{"formula": "rhombohedral lutetium indium selenide LuInSe2", "sg": "R3m", "case": "biaxial ε∥ = +1%, (0001) plane", "xc": "HSE06", "mean atomic volume [Å³/atom]": 28}
{"formula": "monoclinic Y6P3TeS2", "sg": "C2/m", "case": "[100], [010] shear strain component = +3.38%", "xc": "PBEsol", "remark": "without LO-TO splitting", "maximum zone-center phonon frequency (no LO-TO splitting) [1/cm]": 351}
{"formula": "tetragonal cesium lithium zinc oxide CsLiZnO2", "sg": "I-4m2", "xc": "PBEsol", "mean atomic volume [Å³/atom]": 15}
{"formula": "tetragonal intermetallic MgZr3", "sg": "I4/mmm", "xc": "r²SCAN", "lattice parameter along the a axis [angstrom]": 4.438, "lattice constant c [angstrom]": 9.144, "ρ_calc [g/cm3]": 5.495, "mean nearest-neighbour (NN) spacing [angstrom]": 3.138}
{"formula": "rhombohedral bismuth indate", "sg": "R3c", "xc": "GW (G0W0 from r2SCAN)", "calculated electronic band gap [eV]": 4.2}
{"formula": "cubic radium zinc tungsten oxide Ra2ZnWO6", "sg": "Fm-3m", "xc": "PET-MAD-S 1.6 (machine-learned potential)", "G_VRH [GPa]": 49.40, "Young's modulus E in the Hill approximation [GPa]": 125.8, "C11 [GPa]": 126.7, "C12 [GPa]": 75.59, "C44 [GPa]": 76.60, "Poisson's ratio νH in the Hill approximation": 0.274}
{"formula": "MnRuNiAl", "sg": "F-43m", "xc": "AM05", "calculated electronic band gap [eV]": 0.0}
{"formula": "rhombohedral Pb6HgS6Se", "sg": "R3m", "xc": "HSE06", "formation energy per atom [eV atom⁻¹]": -0.4}
{"formula": "cubic francium thallium indium bromide Fr2TlInBr6", "sg": "Fm-3m", "xc": "r²SCAN", "electron effective mass [m_0]": 0.32}
{"formula": "NbPt2S2Se4", "sg": "P3m1", "xc": "rVV10", "C33 [GPa]": 35.61, "C44 [GPa]": 16.77, "Poisson's ratio νH in the Hill approximation": 0.261}
{"formula": "tetragonal vanadium sulfide V3S2", "sg": "I4/mmm", "xc": "vdW-DF2", "mean atomic volume [Å³/atom]": 16}
{"formula": "La6N4SeS", "sg": "C2/m", "xc": "r2SCAN-L", "remark": "doubtful: it includes the strain energy of another functional's geometry", "formation energy per atom [eV atom⁻¹]": -1.8}
{"formula": "tetragonal intermetallic Ru2Ga3", "sg": "I4/mmm", "xc": "HISS", "N(E) within ~0.2 eV of EF [states/eV per atom]": 0.229}
{"formula": "orthorhombic AlB2P2As", "sg": "Imm2", "case": "at 7.5 GPa", "xc": "PBEsol", "min. optical phonon freq. at Γ (imag. as negative) [1/cm]": 91.31}
{"formula": "CuPt-type PtAg", "xc": "MACE-MPA-0 (machine-learned potential)", "remark": "without LO-TO splitting", "maximum zone-center phonon frequency (no LO-TO splitting) [1/cm]": 165}
{"formula": "cubic beryllium telluride", "sg": "F-43m", "xc": "DD-RSH-CAM", "calculated electronic band gap [eV]": 2.9, "experimental value": "band gap 2.8 eV"}